Calculations on hexagonal NbN (10-11) on a hexagonal PtSn (10-10) substrate with r2SCAN+rVV10 yield a work per unit area to separate the interface into two free surfaces of 2.38 J/m^2, a closest atomic contact across the interface of 2.37 Å and a contact potential difference Φ(NbN) − Φ(PtSn) of -0.83 eV.